ωB97M-V//PBE0-D3(BJ) run on gas-phase reaction InH2Et → InH2 + Et (remark: not checked against measurements) finished: bond dissociation enthalpy at 298 K = 248.1 kJ/mol, free energy change ΔG for the reaction at 298 K, 1 bar = 199 kJ/mol, free energy change ΔG for the reaction at 500 K, 1 bar = 165 kJ/mol, free energy change ΔG for the reaction at 700 K, 1 bar = 132 kJ/mol
ωB97M(2)//PBE0-D3(BJ) run on the gas-phase reaction TaF4I → TaF3I + F finished: bond dissociation enthalpy at 298 K = 564.6 kJ/mol